Task: estimate the rSCAN result for tetragonal PbHgSSe [P4/mmm, No. 123].
Answer: density of electronic states g(E) within roughly 0.2 eV on either side of the Fermi level 0.208 states/eV per atom and ⟨vF⟩ 7.322 10⁵ m/s

Q: What does PBE+D3(BJ) give for orthorhombic LaSbN₂Cl₂ [Pmm2, No. 25] (at the lattice parameters of LaSbN₂Br₂) (remark: doubtful: the average over energy may be far from the value at the Fermi level itself, and can even change the other way)?
A: The density of electronic states g(E) within roughly 0.2 eV on either side of the Fermi level is 0.260 states/eV per atom.

Task: estimate the DFT (PBE) result for MnFePdNi5 [P4/mmm].
Answer: density of electronic states g(E) within roughly 0.2 eV on either side of the Fermi level 0.690 states/eV per atom, spin polarization near the Fermi level -45.54 % and maximum atom-resolved spin moment 3.437 μB

Q: What does DFT (PBE) give for tetragonal tungsten aluminum nitride (WAlN) [P4/nmm, No. 129]?
A: The density of electronic states g(E) within roughly 0.2 eV on either side of the Fermi level is 0.278 states/eV per atom.

Task: estimate the optB86b-vdW result for Cu2H [C2/m] (on the lattice of V2H).
Answer: density of electronic states g(E) within roughly 0.2 eV on either side of the Fermi level 0.186 states/eV per atom and ⟨vF⟩ 8.630 10⁵ m/s

Task: estimate the LAK result for tetragonal intermetallic NiAg₃ [P4/mmm, No. 123] (remark: doubtful).
Answer: density of electronic states g(E) within roughly 0.2 eV on either side of the Fermi level 0.485 states/eV per atom

Task: estimate the rSCAN result for hexagonal intermetallic NiCuAl₂ [P6̄m2, No. 187] (at the lattice parameters of AgCuAl₂).
Answer: density of electronic states g(E) within roughly 0.2 eV on either side of the Fermi level 0.406 states/eV per atom

Q: What does PW91 give for rhombohedral zirconium tungsten carbide (Zr₄WC₅) [R3̄m, No. 166]?
A: The density of electronic states g(E) within roughly 0.2 eV on either side of the Fermi level is 0.241 states/eV per atom.